compound; symmetry; theory; energy of formation [eV per atom]; lab value
Lu4O4NCl; P-3m1; PBE; -2.91; -
indium telluride (InTe); Pm3̄m; r2SCAN; -0.10; InTe (I4/mcm): formation enthalpy = -17.2 kcal/mol (298 K)
MnTcI₂Br₄; P1; r2SCAN+U; -0.73; -
Ba₂CaPoO₆; Fm3̄m; r2SCANh; -2.37; -
copper cobalt oxide (CuCo₂O₄); Imma; r2SCAN; -1.10; -
potassium magnesium chromium fluoride (K₂MgCrF₆); P4/mbm; r2SCAN+U; -3.22; -
Li2CaAu4; I4/mmm; r2SCAN; -0.63; -
lutetium mercury fluoride (Lu₂HgF₈); Cm; HSE06; -3.44; -
Ce₃TiBi₅ intermetallic; P6₃/mcm; r2SCAN+rVV10; -0.86; -
CuAsSe; Cmc21; r2SCAN+rVV10; -0.09; -
ReCoGa₄ intermetallic; F222; r2SCAN; -0.09; -
Sr₂SiSe₄; P2₁; HSEsol; -1.57; -